DFT results

* SiO2 with an amorphous structure, reaction Si-O + HCl → Si-Cl + H-O of one molecule with one Si-O bond, attack on the Si of an SiO4 unit at one 1.62 Å bond chosen for a low saddle point, leaving O shared by 2 Si with a bridging angle of 128°: rev-vdW-DF2 on r2SCAN+rVV10 geometries (remark: not checked against measurements; a learned potential made the glass) E(pre-reaction complex) − E(empty glass) − E(free molecule) -0.27 eV
* underdense amorphous InGaZnO4 of density 5.53 g/cm³, Ga atom (neighbours O at 1.80, 1.82 and 1.84 Å; H at 1.63 Å; nearest metal Zn at 2.93 Å; 1.58 Å from the defect) at an O vacancy holding one H (charge -1; as H on metal; the missing O was bonded to 1 In and 2 Ga; nearest metals Ga at 1.6 Å, In at 2.1 Å, Ga at 2.5 Å, Zn at 3.4 Å and In at 3.5 Å): LAK ΔSCF on r2SCAN geometries (remark: not checked against measurements; a learned potential made the glass; metals trap two of the electrons, and in HSE06 such forms are almost never as stable as charge +1; includes a lasting rearrangement of the glass; without the cell's charged background, about 0.2 eV higher per unit of positive charge) Ga 2p BE shift vs. mean Ga BE of the defect-free film -0.43 eV
* ruthenium deposition via RuCl4(g) + 2 H2(g) → Ru(s) + 4 HCl(g): ωB97M(2) with measured sublimation enthalpies (remark: the same calculation in ωB97M-V missed its lab check) enthalpy change of the reaction at 298 K -2.62 eV
* monoclinic HfO2, pair made of Ca incorporated on the Hf sublattice and Si incorporated on the Hf sublattice (CaHf–SiHf), charge -2, C1 symmetry, local vibrational mode: the 2nd highest of 2: DFT-r2SCAN (remark: the structure may be metastable in r2SCAN) proportion of the vibrational mode's kinetic energy carried by an O neighbour 1.67 Å away from the Si of the defect (greater share of 2 such neighbours) 0.35, fraction of the mode's kinetic energy on an O atom 1.67 Å from the defect's Si (smaller fraction of 2 such atoms) 0.31, KE(defect Si)/KE(mode) 0.22